First-principles data

formula & symmetry & system & theory & result \\
\hline
Nb3Al & Immm & on the lattice of Mo3Al & r2SCAN & DOS within ~0.2 eV of E$_F$ 0.923 states/eV per atom; average v$_F$ 3.594 10⁵ m/s; direction-averaged ω$_p$ 5.173 eV; bulk resistivity × MFP, directional mean 8.144 10⁻¹⁶ Ω m² \\
InGaAlP$_3$ & P3m1, #156 & - & GFN1-xTB (tight binding) & B$_0$ 71 GPa \\
CsNa$_3$F$_4$ & Pm-3m, #221 & - & PBE & elastic Debye temperature θ$_D$ 284.3 K \\
Ti2AlC MAX phase & P63/mmc & - & PBE & cell volume per atom 14.0 A^3/atom \\